{"compound": "single O atom inserted into amorphous Ni50Ta50", "system": "averaged over cells", "method": "DFT-r2SCAN", "remark": "not checked against measurements; the glass itself settled at a site, which makes this unsure; a most stable site has a host atom moved to another place, and a lower one may have been missed; a learned potential made the glass", "zero-point correction to the solution energy at the most stable site (from triplet O2 gas) [eV]": 0.03, "ZPE contribution to the diffusion activation energy [eV]": -0.02}